DFT results

Q: What does rev-vdW-DF2 give for the reaction H2O* + O* → 2 OH* on Ni/Si-terminated NiSi(111)?
A: The O-H distance in the transition state (breaking bond) is 1.14 Å, the H-O distance in the transition state (forming bond) is 1.34 Å, the magnitude of the transition state's imaginary frequency (rigid slab) is 367 cm-1 and the net Bader charge on the adsorbate in the transition state is -1.66 e.